Simulation summary

formula, space group, case, method, result, expt.
tetragonal F2 K2 O5 Sr1 Tc2, "P4/nmm, #129", -, r2SCAN, density ρ 4.84 g/cc; formation energy ΔEcp relative to the most competing phases 89 meV/atom; energy of cohesion 4.98 eV/atom, -
CoSnNbO6, Pnc2, -, r2SCAN+U+rVV10, density ρ 6.10 g/cc; formation energy ΔEcp relative to the most competing phases 78 meV/atom, -
cubic Mg2 O5 Ta2, "Im-3m, #229", -, r2SCAN, density ρ 8.34 g/cc; formation energy ΔEcp relative to the most competing phases 152 meV/atom; energy of cohesion 6.40 eV/atom; density of states at the Fermi level 0.41 per eV per atom, -
hexagonal ordered Ta0.5Nb0.5Os3, "P-6m2, #187", -, r2SCAN, density ρ 19.72 g/cc; formation energy ΔEcp relative to the most competing phases 71 meV/atom; energy of cohesion 7.92 eV/atom; density of states at the Fermi level 1.21 per eV per atom, -
rhombohedral germanium(IV) nitride (Ge3N4), "R-3m, #166", -, r2SCAN, density ρ 5.79 g/cc; formation energy ΔEcp relative to the most competing phases 88 meV/atom; energy of cohesion 4.47 eV/atom, "Ge3N4 (rhombohedral, R-3): density 5.25 g/cm³ (pycnometry)"
orthorhombic Nb1 Si1 Zr1, "Pnma, #62", -, r2SCAN, density ρ 6.51 g/cc; formation energy ΔEcp relative to the most competing phases -51 meV/atom; energy of cohesion 6.39 eV/atom; density of states at the Fermi level 0.56 per eV per atom, -
rhombohedral Ca1 In1 Sb2 Tl1, "R-3m, #166", -, r2SCAN+rVV10, density ρ 6.15 g/cc; formation energy ΔEcp relative to the most competing phases 83 meV/atom; energy of cohesion 3.00 eV/atom; density of states at the Fermi level 0.11 per eV per atom, -
rhombohedral Ac1 Co1 Ni2, "R-3m, #166", -, PBEsol, density ρ 9.45 g/cc; formation energy ΔEcp relative to the most competing phases 65 meV/atom; density of states at the Fermi level 1.77 per eV per atom, -
tetragonal Au2 Ta1, "I4/mmm, #139", -, r2SCAN, density ρ 18.28 g/cc; formation energy ΔEcp relative to the most competing phases 13 meV/atom; energy of cohesion 5.02 eV/atom; density of states at the Fermi level 0.53 per eV per atom, -
triclinic B2 O6 Sr1 Te1, "P-1, #2", spin polarisation off, r2SCAN, density ρ 4.08 g/cc; energy of cohesion 5.66 eV/atom, -
tetragonal Ir2 O6 Si1, "P-421m, #113", -, r2SCAN, density ρ 9.64 g/cc; formation energy ΔEcp relative to the most competing phases 85 meV/atom; energy of cohesion 5.55 eV/atom; density of states at the Fermi level 0.30 per eV per atom, -
Pb2BiInTeSe3, Pmmm, -, r2SCAN+rVV10, density ρ 7.82 g/cc; formation energy ΔEcp relative to the most competing phases 104 meV/atom; energy of cohesion 3.21 eV/atom; density of states at the Fermi level 0.25 per eV per atom, -